DFT results

Task: estimate the PBEsol result for a 3-atom Pt cluster adsorbed on H-passivated Si(100)-2×1, one H bonded to every dimer atom (lowest-energy configuration found, surface reaction allowed) (remark: the same calculation in r2SCAN+rVV10 missed its lab check; may include a change of the surface itself; it reacts with the surface, and a lower structure may well be missing).
Answer: cluster binding energy per atom vs. separated adatoms on the surface (positive = bound) 0.78 eV and energy per metal atom referenced to the bulk phase of the metal 0.43 eV

Q: What does PBEsol give for interstitial H at the coincidence interface of RuAl(110) with N-terminated TiN(111) (one solute atom per 1.64 nm², matched at 13:21 surface cells, rotated by 11.3°, TiN strained by 1.7% and -1.2%) (remark: the same calculation in r2SCAN missed its lab check; an idealized interface, with no sites tried inside the TiN)?
A: The Rice-Wang change in work of separation per solute atom, solute on the RuAl fracture surface (negative if embrittling) is -0.84 eV.